thortveitite-type In2Ge2O7 [C2/m] was studied in r2SCAN, where its ⟨d⟩ from the In site to its 6 NNs equals 2.178 Å. monoclinic InLaLi2Te4 [P2/m] was studied in r2SCAN, where its ⟨d⟩ from the In site to its 6 NNs equals 3.061 Å. Within r2SCAN, monoclinic GaInN2 [P2/m] is found to have a ⟨d⟩ from the In site to its 6 NNs of 2.280 Å. InHgBi2As2 [Pm] was studied in PBEsol, where its ⟨d⟩ from the In site to its 6 NNs equals 3.041 Å. Within r2SCAN, monoclinic AgInSe2 [P2/m] is found to have a ⟨d⟩ from the In site to its 6 NNs of 2.774 Å. Sc2InN3 [C2/m] was studied in r2SCAN, where its ⟨d⟩ from the In site to its 6 NNs equals 2.310 Å. monoclinic In2Se4Sn [C2/m] was studied in r2SCAN, where its ⟨d⟩ from the In site to its 6 NNs equals 2.795 Å. monoclinic Cs3In2LaS6 [Cm] was studied in r2SCAN, where its ⟨d⟩ from the In site to its 6 NNs equals 2.701 Å. Within r2SCAN, NaInAs2O7 [C2] is found to have a ⟨d⟩ from the In site to its 6 NNs of 2.151 Å. monoclinic InO6SbSr2 [C2/m] was studied in HSE06, where its ⟨d⟩ from the In site to its 6 NNs equals 2.148 Å. monoclinic Al6As4InSb3 [C2/m] was studied in r2SCAN, where its ⟨d⟩ from the In site to its 6 NNs equals 2.864 Å. Within r2SCAN, Sc3InN4 [C2/m] is found to have a ⟨d⟩ from the In site to its 6 NNs of 2.323 Å.